1. bare (0001) surface of α-Al₂O₃, surface Al atom (bonded to 4 O, and to Cl of the adsorbate; 0.8 Å above the adsorbate-free surface's top heavy atom) beside reacted WOCl4 (split into Cl2OW (on Al and O) and 2 × Cl (on Al)), adsorbed at an areal density of 0.73/nm²: r²SCAN ΔSCF on r²SCAN+rVV10 geometries (remark: its lab check passed, but had no case like this; its calibration, in a metal, may not carry over; other products may be lower) Al 2p3/2 binding energy (referenced to the vacuum level of the adsorbate-free surface, calibrated to one measured line) 78.78 eV